Computed values

- AlN, hydrogen at an interstitial site paired with a germanium-for-aluminum substitution, charge -1, spin 1/2, about Cs symmetry, nucleus: N with 3 Al at 1.85 to 1.87 Å and 1 Ge at 2.10 Å, 2.1 Å from the atom with the most spin: DD-PBE0 on HSE06 geometries (remark: this charge is never the stable one) isotropic ¹⁴N hyperfine coupling a 59.9 MHz, axial ¹⁴N hyperfine coupling b (A∥ = a + 2b) 6.32 MHz, quadrupole coupling eQVzz/h of ¹⁴N 1.07 MHz, net spin on the atom (in its Voronoi cell) 0.138 electrons
- GaN, gold at an interstitial site, charge 0, spin 1/2, about C1 symmetry, nucleus: N with 4 Ga at 1.90 to 1.96 Å, 1.9 Å from the atom with the most spin: PBEsol on HSE06 geometries isotropic ¹⁴N hyperfine coupling a 27.5 MHz, axial ¹⁴N hyperfine coupling b (A∥ = a + 2b) 3.26 MHz, quadrupole coupling eQVzz/h of ¹⁴N -1.15 MHz, net spin on the atom (in its Voronoi cell) 0.071 electrons
- cubic BN (F-43m), magnesium-for-boron substitution paired with a magnesium-for-boron substitution, charge -1, spin 1/2, about C2v symmetry, nucleus: N with 2 B at 1.46 Å and 2 Mg at 1.86 Å, with the most spin: DD-PBE0 on HSE06 geometries isotropic ¹⁴N hyperfine coupling a 17.9 MHz, axial ¹⁴N hyperfine coupling b (A∥ = a + 2b) 29.9 MHz, net spin on the atom (in its Voronoi cell) 0.544 electrons
- beta-Si3N4, germanium-for-silicon substitution paired with a carbon-for-silicon substitution, charge +1, spin 1/2, about C1 symmetry, nucleus: N with 3 Si at 1.74 to 1.75 Å, 2.79 Å from the atom with the most spin: r²SCAN on HSE06 geometries (remark: in a test radical the isotropic part was over 25% off the all-electron value) isotropic ¹⁴N hyperfine coupling a 7.59 MHz, axial ¹⁴N hyperfine coupling b (A∥ = a + 2b) 4.13 MHz